Compound & Symmetry & System & Method & Remark & Result \\
\hline
monoclinic ZrMo$_2$Se$_4$Te$_2$ & Cm & two-dimensional structure, 1 layer & HSEsol & doubtful & E$_{vac}$ − E$_{CBM}$ 4.94 eV \\
orthorhombic Pd$_3$CuZn (001) & Cmcm & 8.1 Å film & GAM & - & mean density of states in a window of roughly ±0.2 eV centred on E$_F$ 0.345 states/eV per atom \\